Computed values

At the optB88-vdW level, tetragonal ThSiSe (I4/mmm, #139) (+1.5% shear strain between [110] and [001]) shows an average DOS within approximately ±0.2 eV of the Fermi level of 0.170 states/eV per atom.
At the DFT (r2SCAN) level, tetragonal Be₂CuAlS₄ (I4̄2m, #121) (remark: without LO-TO splitting) shows a top zone-centre optical mode of 566 cm⁻¹.
According to mBEEF, fcc Ru has an average DOS within approximately ±0.4 eV of the Fermi level of 1.037 states/eV per atom.
According to PET-MAD-S 1.6 (machine-learned potential), orthorhombic V₅Pd (Cmmm, #65) has a G_Hill of 53.01 GPa, an isotropic Young's modulus in the Voigt–Reuss–Hill (VRH) scheme of 144.0 GPa, a νH of 0.358, a polycrystalline P-wave velocity of 5.699 km s⁻¹, a transverse acoustic velocity vT in polycrystalline form of 2.678 km s⁻¹ and a θD from the mean sound velocity of 376.7 K.